DFT results

With HSE06 hybrid DFT, we obtain for a carbon dangling bond with three silicon back bonds near the interface between SiO₂ and the polar surfaces of 4H-SiC (0.8 Å into the 4H-SiC from interface 2, the C face, (000-1), of 4H-SiC against SiO2, total charge 0, reaction: C-H + H2O → C-OH + H2) (remark: one path at one site in one model; an end point may not be fully relaxed; not checked against measurements) a transition-state energy E_TS referenced to the isolated neutral passivated dangling bond and H₂O(g) of 6.34 eV and a FS energy vs. lone neutral passivated center and H₂O(g) of 2.48 eV.